DFT results

We ran DFT-PBEsol on SnCdPb2Te4 (space group R3m) (remark: doubtful: the gap is so narrow that the bands may be crossed or inverted) and found that its calculated smallest valence-to-conduction band gap at the same k-point is 0.468 eV.
When Ga4InAlCu2La2 (space group Pmm2) is calculated with r2SCAN+D4, the calculated band-gap energy is 0.0 eV.
We ran r2SCAN+rVV10 on Bi2PbTe2Se2 (space group P2/m) (-1.5% axial strain in the [100] direction) and found that its calculated band-gap energy is 0.5 eV.
We ran MACE-MPA-0 (machine-learned potential) on InHf4C2As (space group P-6m2) and found that its elastic stiffness coefficient c44 is 97.36 GPa, its Poisson's ratio from the Hill-averaged bulk and shear moduli is 0.256, its polycrystalline longitudinal sound velocity is 4.764 km/s, its transverse wave speed c_T in a polycrystalline solid is 2.727 km/s and its Debye temperature from elastic constants is 352.0 K.
We ran SevenNet-l3i5 (machine-learned potential) on TaV2 (space group Cmmm) and found that its ΔH_f is 0.0 eV per atom.
When Sc4CoAu2Ga (space group R-3m) is calculated with DFT-PBEsol, the bulk modulus B_0 is 112 GPa.
When CuNpPO (space group P4/nmm) is calculated with BLYP+U, the net magnetization is 0.8 μB per atom.
When Nb3B4 (space group Immm) (applied [010]–[100] shear of +3%) is calculated with DFT-r2SCAN, the DOS within ~0.2 eV of E_F is 0.278 states/eV per atom, the ΔE vs. the undeformed cell is 7.404 meV/atom and the shear stress τ is 7.574 GPa.
When ordered W0.75Mo0.25S2 (space group Imm2) (at 8 GPa) is calculated with optB86b-vdW, the m_h* (harmonic average over directions) is 0.538 m_0.
When CsGeTaS5 (space group P-1) ((001)-plane biaxial strain: +3.6%) is calculated with DFT-PBEsol (remark: doubtful), the m_h* (harmonic average over directions) is 1.947 m_0.
When GaAlIn2S4 (space group P1) (keeping the In2AlGaSe4 lattice) is calculated with DFT-HSE06, the calculated band-gap energy is 1.4 eV.
When Cd4Mg3S2Se5 (space group R3m) (+1.2% biaxial strain in the (11-20) plane) is calculated with DFT-PBEsol, the volume per atom is 21 Å³/atom.